Calculated properties

orthorhombic SiTe₂ in Ibam | rVV10 | frequency of the lowest Γ-point optical mode (negative values denote imaginary frequencies) 46.49 1/cm
orthorhombic CSi₃ in Pmmn | PBEsol | frequency of the lowest Γ-point optical mode (negative values denote imaginary frequencies) 122.0 1/cm
Sc4La3BiO12 in P1, -1% biaxial strain in the (001) plane | PBEsol | frequency of the lowest Γ-point optical mode (negative values denote imaginary frequencies) 24.06 1/cm | average ε∞ 5.402 | directionally averaged long-wavelength refractive index 2.324
orthorhombic InWO₄ in Cmmm, +1% equibiaxial strain in (001) | PBEsol | frequency of the lowest Γ-point optical mode (negative values denote imaginary frequencies) 99.91 1/cm
NbRh2Al3 in P4/mmm, -1% biaxial strain in the (001) plane | r2SCAN | frequency of the lowest Γ-point optical mode (negative values denote imaginary frequencies) 118.0 1/cm
orthorhombic NiCuAg₈ in Cmmm | PBEsol | frequency of the lowest Γ-point optical mode (negative values denote imaginary frequencies) 73.52 1/cm
SbAsO4 in I41/a | LDA | frequency of the lowest Γ-point optical mode (negative values denote imaginary frequencies) 71.75 1/cm
tetragonal GaZn₂Ca₃ in P4/mmm | r2SCAN | frequency of the lowest Γ-point optical mode (negative values denote imaginary frequencies) 84.84 1/cm
CdAlSbSe in R3m, -3% biaxial strain in the (0001) plane | PBEsol | frequency of the lowest Γ-point optical mode (negative values denote imaginary frequencies) 39.21 1/cm
triclinic Zn₂SnSiBiAs₃ in P1 | r2SCAN | frequency of the lowest Γ-point optical mode (negative values denote imaginary frequencies) 56.94 1/cm
B19 PtV in Pmma, +4.5% [001] uniaxial strain | HSE06 | frequency of the lowest Γ-point optical mode (negative values denote imaginary frequencies) -84.57 1/cm
trigonal K₃HCl₂ in P3̄m1 | PET-MAD-S 1.6+D3(BJ) (machine-learned potential) | frequency of the lowest Γ-point optical mode (negative values denote imaginary frequencies) 75.26 1/cm
rhombohedral Pb₂TlRbCl₆ in R3 | PET-MAD-S 1.6 (machine-learned potential) | frequency of the lowest Γ-point optical mode (negative values denote imaginary frequencies) 37.83 1/cm
tetragonal AuPdPtHf in I4̄m2 | BEEF-vdW | frequency of the lowest Γ-point optical mode (negative values denote imaginary frequencies) 97.92 1/cm
tetragonal Pt₃Mo₂Mg in P4/mmm | PBEsol | frequency of the lowest Γ-point optical mode (negative values denote imaginary frequencies) 67.13 1/cm | basal-plane resistivity due to electron-phonon scattering at 300 K 27.29 μΩ-cm | phonon-induced electrical resistivity in the c direction at 300 K 23.74 μΩ-cm | total EPC strength λ 0.572 | electron mean free path λ (300 K) 5.418 nm
WSSe in P-6m2, +2.4% shear strain between [1-100] and [0001] | HSE06+D3 | frequency of the lowest Γ-point optical mode (negative values denote imaginary frequencies) 19.95 1/cm
YAlOSe2 in P4/nmm | PBEsol | frequency of the lowest Γ-point optical mode (negative values denote imaginary frequencies) -102.2 1/cm
MgBi4O8 in P-1, +2% biaxial strain in the (001) plane, other dimensions held | HSE06 | frequency of the lowest Γ-point optical mode (negative values denote imaginary frequencies) -29.26 1/cm
cubic CoSnGe in F4̄3m | PET-OMat-S (machine-learned potential) | frequency of the lowest Γ-point optical mode (negative values denote imaginary frequencies) 152.6 1/cm
trigonal ordered In₀.₂₅Ga₀.₇₅P₀.₅Sb₀.₅ in P3m1 | PBEsol | frequency of the lowest Γ-point optical mode (negative values denote imaginary frequencies) 36.21 1/cm
cubic AlCa₃N in Pm3̄m | LDA | frequency of the lowest Γ-point optical mode (negative values denote imaginary frequencies) 149.2 1/cm
tetragonal HfO₂ in P4₂/nmc, -3% equibiaxial strain in (110) | PBEsol | frequency of the lowest Γ-point optical mode (negative values denote imaginary frequencies) 108.6 1/cm | average lattice thermal conductivity at 300 K 8.840 W/m-K | lattice thermal conductivity perpendicular to the c axis at 300 K 9.422 W/m-K | c-axis lattice thermal conductivity at 300 K 7.675 W/m-K | orientation-averaged phonon thermal conductivity at 300 K for isotopically pure material 8.853 W/m-K [lab value: unstrained HfO2 (monoclinic, P21/c): thermal conductivity 1.14 W/(m K); unstrained HfO2 (phase not stated): thermal conductivity 1.7 W/(m K) (typical insulator ceramic)]
monoclinic RuKO₃ in P2₁/m | PBEsol (remark: doubtful) | frequency of the lowest Γ-point optical mode (negative values denote imaginary frequencies) 64.86 1/cm
MgAu2SiSe4 in Pmn21 | PET-MAD-S 1.6 (machine-learned potential) | frequency of the lowest Γ-point optical mode (negative values denote imaginary frequencies) 32.30 1/cm
cubic AlCu in Pm3̄m, +2.4% equibiaxial strain in (001) | PBEsol | frequency of the lowest Γ-point optical mode (negative values denote imaginary frequencies) 247.3 1/cm
rhombohedral YLiK₂I₆ in R3 | r2SCAN | frequency of the lowest Γ-point optical mode (negative values denote imaginary frequencies) 26.48 1/cm | average ε∞ 3.433 | directionally averaged long-wavelength refractive index 1.853 | refractive index difference ne − no 0.008
Mg2Zn2SSe3 in P3m1 | r2SCAN | frequency of the lowest Γ-point optical mode (negative values denote imaginary frequencies) 40.58 1/cm
GaSbSSe3 in P1 | HSE06 | frequency of the lowest Γ-point optical mode (negative values denote imaginary frequencies) 45.41 1/cm
trigonal ordered PtS₀.₆SeTe₀.₄ in P3m1, at 2 GPa | rVV10 | frequency of the lowest Γ-point optical mode (negative values denote imaginary frequencies) 21.83 1/cm
CaF2 in Fm-3m, +2.25% shear strain between [001] and [110] | r2SCAN | frequency of the lowest Γ-point optical mode (negative values denote imaginary frequencies) 251.4 1/cm | average lattice thermal conductivity at 300 K 10.51 W/m-K | orientation-averaged phonon thermal conductivity at 300 K for isotopically pure material 10.57 W/m-K [lab value: unstrained CaF2 (fluorite, Fm-3m): thermal conductivity 10 W/(m K) (273 K)]
Cs2SrPb2Se4 in C2/m, -0.5% biaxial strain in the (001) plane | PBEsol | frequency of the lowest Γ-point optical mode (negative values denote imaginary frequencies) 27.79 1/cm
rhombohedral RuNaO₃ in R3̄c | PBEsol | frequency of the lowest Γ-point optical mode (negative values denote imaginary frequencies) 78.56 1/cm